Calculated properties

| Formula | System | Theory | Remark | Segregation energy from its most stable site in bulk Ru (negative if bound) [eV] |
|---|---|---|---|---|
| interstitial carbon at an asymmetric 64° grain boundary in hexagonal close-packed ruthenium, boundary planes (8 9̄ 1 12)/(3 2 5̄ 1̄8) | site ranked 66 of 106 from the most stable by a learned potential, 0.8 solute atoms per nm² | RPBE | not checked against measurements | -0.48 |